DFT results

At the harmonic transition-state theory on rev-vdW-DF2 level, the reaction TiF4* → TiF3* + F* on Al-terminated Al3Ti(110) precovered with 15.0 F per nm² (slab area 1.4 × 10⁻¹⁴ cm² per cell) (remark: this method missed its lab check on clean surfaces' barriers; the surface itself rearranges; an adsorbed state may be short-lived; the layer has a lower arrangement that the search missed; the layer rearranges into a higher form than its reference, and a lower one may exist; may include a further rebuilding of the surface; a lower path, on which other bonds change too, may exist; only an estimate, as no saddle converged; may be too fast, as any rise to the separated fragments isn't counted) shows a lg(k_fwd/s⁻¹) at 200 °C of -15.3, a lg(k_fwd/s⁻¹) at 300 °C of -10.6 and a lg(k_fwd/s⁻¹) at 400 °C of -7.3.
According to harmonic transition-state theory on RPBE//rev-vdW-DF2, the reaction SiF4* → SiF3* + F* on Si-terminated IrSi(011) (axes b < a < c) precovered with 5.1 Cl per nm² (1.57 nm² cell) (remark: the layer rearranges into a higher form than its reference, and a lower one may exist; the reactant is unbound in this method, so this means little) has a lg(k_fwd/s⁻¹) at 200 °C of -12.1, a lg(k_fwd/s⁻¹) at 300 °C of -8.0 and a lg(k_fwd/s⁻¹) at 400 °C of -5.2.
At the harmonic transition-state theory on optB88-vdW//rev-vdW-DF2 level, the reaction Ti(N(CH3)2)4* + H* → Ti(N(CH3)2)3* + HN(CH3)2* on Si-terminated C54-TiSi2(111) precovered with 13.2 H per nm² (slab area 1.82 × 10⁻¹⁴ cm² per cell) (remark: the same calculation in rev-vdW-DF2 missed its lab check on clean surfaces' barriers; the surface itself rearranges; the layer rearranges into a lower form than its reference; the layer has a lower arrangement that the search missed; the search may have missed a lower arrangement of the layer; may include a further rebuilding of the surface; may be too fast, as any rise to the separated fragments isn't counted) shows a 200 °C forward rate constant per site at unit coverages, log10(k/s⁻¹) of -8.3, a 300 °C forward rate constant per site at unit coverages, log10(k/s⁻¹) of -4.6 and a 400 °C forward rate constant per site at unit coverages, log10(k/s⁻¹) of -2.0.
At the harmonic transition-state theory on RPBE//rev-vdW-DF2 level, the bond-breaking step Mo(CO)3* → Mo(CO)2* + CO* on the Mo/Si-terminated (110) slab of tetragonal MoSi2 (remark: no saddle, and the path may rise further) shows a lg(k_fwd/s⁻¹) at 200 °C of 9.2, a lg(k_fwd/s⁻¹) at 300 °C of 10.0, a lg(k_fwd/s⁻¹) at 400 °C of 10.6 and a base-10 logarithm of the per-site reverse rate constant in s⁻¹ at 300 °C and unit coverages of 5.3.
At the harmonic transition-state theory on optB88-vdW//rev-vdW-DF2 level, the reaction MoO2(acac)2* → MoO2(acac)* + acac* on Mo(110) precovered with 11.4 Si per nm² (1.75 nm² cell, acac: acetylacetonate) (remark: the same calculation in rev-vdW-DF2 missed its lab check on clean surfaces' barriers; the barrier may be too high, as the path starts above the reactants' lowest state; DFT didn't follow the whole path; may be too fast, as any rise to the separated fragments isn't counted) shows a lg(k_fwd/s⁻¹) at 200 °C of 1.2, a lg(k_fwd/s⁻¹) at 300 °C of 3.1, a lg(k_fwd/s⁻¹) at 400 °C of 4.5 and a log10 of the reactive sticking probability at 300 °C of 0.0.
According to harmonic transition-state theory on optB88-vdW//rev-vdW-DF2, the reaction NiCp(NO)* → Ni(NO)* + (Cp)* on Si-terminated NiSi2(111) precovered with 15.6 Ni per nm² (slab area 1.15 × 10⁻¹⁴ cm² per cell) (remark: the same calculation in rev-vdW-DF2 missed its lab check on clean surfaces' barriers; the surface itself rearranges; may be too fast, as any rise to the separated fragments isn't counted) has a lg(k_fwd/s⁻¹) at 200 °C of 6.0, a lg(k_fwd/s⁻¹) at 300 °C of 7.1, a lg(k_fwd/s⁻¹) at 400 °C of 7.9 and a log10 of the reactive sticking probability at 300 °C of 0.0.
According to harmonic transition-state theory on r2SCAN+rVV10//rev-vdW-DF2, the reaction CoCp(CO)2* + O* → Co(CO)2* + cyclo[CH(O)CHCHCHCH]* on Co(0001) (remark: the same calculation in rev-vdW-DF2 missed its lab check on barriers; its magnetic state may differ from rev-vdW-DF2's; the path may rise further; a lower path, on which other bonds change too, may exist; only an estimate, as no saddle converged) has a 200 °C forward rate constant per site at unit coverages, log10(k/s⁻¹) of -16.0, a 300 °C forward rate constant per site at unit coverages, log10(k/s⁻¹) of -11.1, a 400 °C forward rate constant per site at unit coverages, log10(k/s⁻¹) of -7.6 and a base-10 logarithm of the per-site reverse rate constant in s⁻¹ at 300 °C and unit coverages of -4.7.
At the harmonic transition-state theory on r2SCAN+rVV10//rev-vdW-DF2 level, the reaction Hf(N(CH3)2)3N* + H* → Hf(N(CH3)2)2N* + HN(CH3)2* on Hf/N-terminated HfN(100) (remark: the same calculation in rev-vdW-DF2 missed its lab check on barriers; a much lower path may exist) shows a 200 °C forward rate constant per site at unit coverages, log10(k/s⁻¹) of -13.7, a 300 °C forward rate constant per site at unit coverages, log10(k/s⁻¹) of -9.0, a 400 °C forward rate constant per site at unit coverages, log10(k/s⁻¹) of -5.8 and a base-10 logarithm of the per-site reverse rate constant in s⁻¹ at 300 °C and unit coverages of 1.2.
At the harmonic transition-state theory on RPBE//rev-vdW-DF2 level, the reaction cyclo[C(CH3)(SiCl)CHCHCHCH]* → (MeCp)* + SiCl* on Si-terminated HfSi(210) (axes b < c < a) (remark: a lower path, on which other bonds change too, may exist) shows a lg(k_fwd/s⁻¹) at 200 °C of 6.5, a lg(k_fwd/s⁻¹) at 300 °C of 7.7, a lg(k_fwd/s⁻¹) at 400 °C of 8.5 and a base-10 logarithm of the per-site reverse rate constant in s⁻¹ at 300 °C and unit coverages of 5.3.
At the harmonic transition-state theory on rev-vdW-DF2 level, the reaction WO2Cl2* + AlH2* → AlH2Cl* + WO2Cl* on W(110) (remark: this method missed its lab check on barriers; a pose with a barely broken bond is lower; an earlier saddle may be higher) shows a 200 °C forward rate constant per site at unit coverages, log10(k/s⁻¹) of 10.9, a 300 °C forward rate constant per site at unit coverages, log10(k/s⁻¹) of 11.0 and a 400 °C forward rate constant per site at unit coverages, log10(k/s⁻¹) of 11.2.
At the harmonic transition-state theory on RPBE//rev-vdW-DF2 level, decomposition of SiH2I2* to SiH2I* + I* on Ni/Si-terminated NiSi(111) preloaded with 1.9 (EtCp)/nm² (slab area 1.54 × 10⁻¹⁴ cm² per cell) (remark: the reactant is unbound in this method, so this means little) shows a lg(k_fwd/s⁻¹) at 200 °C of 12.2, a lg(k_fwd/s⁻¹) at 300 °C of 12.2 and a lg(k_fwd/s⁻¹) at 400 °C of 12.2.
At the harmonic transition-state theory on RPBE//rev-vdW-DF2 level, the reaction AlH(CH3)2* → Al(CH3)2* + H* on Al-terminated γ-TiAl(110) precovered with 4.4 N(CH3)2 per nm² (1.37 nm² cell) (remark: the layer rearranges into a higher form than its reference, and a lower one may exist; an adsorbed state may be short-lived; the reactant is unbound in this method, so this means little) shows a lg(k_fwd/s⁻¹) at 200 °C of 13.0, a lg(k_fwd/s⁻¹) at 300 °C of 13.1 and a lg(k_fwd/s⁻¹) at 400 °C of 13.1.
At the harmonic transition-state theory on r2SCAN+rVV10//rev-vdW-DF2 level, CH3N(CH3)CHCH(ads) → N(CH3)2(ads) + C2H2(ads) on NiAl(100) with Al termination (remark: the same calculation in rev-vdW-DF2 missed its lab check on barriers) shows a lg(k_fwd/s⁻¹) at 200 °C of 8.8, a lg(k_fwd/s⁻¹) at 300 °C of 9.9, a lg(k_fwd/s⁻¹) at 400 °C of 10.6 and a base-10 logarithm of the per-site reverse rate constant in s⁻¹ at 300 °C and unit coverages of 4.8.
According to harmonic transition-state theory on RPBE//rev-vdW-DF2, the reaction HI* → H* + I* on Al/Cu-terminated θ-CuAl2(101) (remark: the saddle is mainly another motion than the bond's breaking) has a lg(k_fwd/s⁻¹) at 200 °C of 12.6, a lg(k_fwd/s⁻¹) at 300 °C of 12.7, a lg(k_fwd/s⁻¹) at 400 °C of 12.7, a base-10 logarithm of the per-site reverse rate constant in s⁻¹ at 300 °C and unit coverages of -0.3 and a log10 of the reactive sticking probability at 300 °C of -2.7.
According to harmonic transition-state theory on r2SCAN+rVV10//rev-vdW-DF2, the reaction (CH3)2NNH2* → CH3N(CH2)NH2* + H* on Ru(0001) precovered with 1.3 dmbd per nm² (1.59 nm² cell, dmbd: 2,3-dimethylbutadiene) (remark: the same calculation in rev-vdW-DF2 missed its lab check on clean surfaces' barriers; may be too fast, as any rise to the separated fragments isn't counted) has a lg(k_fwd/s⁻¹) at 200 °C of 7.3, a lg(k_fwd/s⁻¹) at 300 °C of 8.3 and a lg(k_fwd/s⁻¹) at 400 °C of 8.9.
At the harmonic transition-state theory on r2SCAN+rVV10//rev-vdW-DF2 level, the reaction SiCl2F2* → SiClF2* + Cl* on Si-terminated Mo5Si3(110) (remark: the same calculation in rev-vdW-DF2 missed its lab check on barriers) shows a lg(k_fwd/s⁻¹) at 200 °C of 6.0, a lg(k_fwd/s⁻¹) at 300 °C of 7.1, a lg(k_fwd/s⁻¹) at 400 °C of 7.8, a base-10 logarithm of the per-site reverse rate constant in s⁻¹ at 300 °C and unit coverages of -4.4 and a log10 of the reactive sticking probability at 300 °C of -6.1.